Computed values

compound  symmetry  case  method  density of states N(E) averaged over approximately E_F ± 0.4 eV [states/eV per atom]  net spin magnetic moment per cell [μ_B]  maximum atom-resolved spin moment [μ_B]  max. abs. orbital moment on a single atom [μ_B]
U2SbN2  I4/mmm  neutral vacancy on the Sb sublattice, calculated in a cell of 25 atoms  r2SCAN+SOC  0.787  16.71  1.711  1.258